First-principles data

Crystal; Symmetry; System; Method; Remark; Principal ¹⁷⁷Hf hyperfine value (smallest in size) [MHz]; Principal ¹⁷⁷Hf hyperfine value (middle in size) [MHz]; Principal ¹⁷⁷Hf hyperfine value (largest in size) [MHz]
monoclinic HfO2; P21/c; Sc on Hf's site next to W on Hf's site, charge -1, spin 1, about C1 symmetry, nucleus: Hf with 7 O at 2.04 to 2.25 Å, 3.42 Å from the atom with the most spin; HSE06; "hardly checked against measurements for such a metal; the isotropic part lacks core polarization"; 7.68; 8.14; 8.68